FeMg₂O₈Ta₂ (C2/c, No. 15)
functional: r2SCAN+U
bulk modulus B: 146 GPa

ordered In₀.₅Ga₀.₅N (Pna2₁, No. 33)
functional: r²SCAN
bulk modulus B: 166 GPa

juangodoyite Na2Cu(CO3)2 (P21/c)
functional: r2SCAN+U
bulk modulus B: 53 GPa

CoMg₂Zn₃ (R3̄m, No. 166)
functional: r²SCAN
bulk modulus B: 80 GPa

Li2EuGeS4 (I-42m)
functional: r²SCAN
bulk modulus B: 45 GPa

HfPd₆Sc (P4/mmm, No. 123)
functional: r²SCAN
bulk modulus B: 177 GPa

Ca₁₆N₇O₄₁Ta₇Zr₉ (P1, No. 1)
functional: r²SCAN
bulk modulus B: 167 GPa

GdCr3(BO3)4 (R32)
functional: r²SCAN
bulk modulus B: 193 GPa

O₇Pb₂Y₂ (Fd3̄m, No. 227)
functional: r²SCAN
bulk modulus B: 158 GPa

EuPaS₄ (I4₁/amd, No. 141)
functional: r²SCAN
bulk modulus B: 81 GPa

La₄PbTe₃ (I4/mmm, No. 139)
functional: r²SCAN
bulk modulus B: 55 GPa

In₄S₈Sn (R3m, No. 160)
functional: r2SCAN+rVV10
bulk modulus B: 59 GPa